Computed values

Within HSE06, CsSn2AsBr2 [P-6m2] (remark: doubtful: the step to a band edge, which was taken from another method's bands, may not hold here) is found to have a calculated band gap E$_g$ of 0.0 eV.

Mg2SnO4 [P-3m1] was studied in MACE-MPA-0 (machine-learned potential) (remark: without LO-TO splitting), where its maximum zone-center phonon frequency (no LO-TO splitting) equals 673 cm-1.

Ti2NbVSi4 [Pmm2] was studied in PBE, where its near-Fermi-level density of states (DOS, window half-width ≈ 0.2 eV) equals 0.625 states/eV per atom.

Si3GeO8 [Pmmm] (+0.5% uniaxial strain along [100]) was studied in PBEsol, where its volume per atom equals 8 Å^3/atom.

Measurements on ZrAl3 (tetragonal, I4/mmm) find a band gap of 0 eV (a metal, no gap). Within SCAN, L12 zirconium trialuminide is found to have a calculated band gap E$_g$ of 0.0 eV.

rhombohedral In1 O3 Sc1 [R3c] (+1% biaxial strain in the (10-10) plane) was studied in PBEsol, where its lowest ω$_{opt}$(Γ) (< 0 if imaginary) equals 136.5 cm-1.

tetragonal Al2 La1 O6 Sc1 [P4/mmm] was studied in LDA, where its calculated min. direct gap equals 2.405 eV.

Within PBE, hexagonal B6 Fe14 Y3 Zr1 [P6/mmm] is found to have a net spin moment of 0.9 μ_B/atom.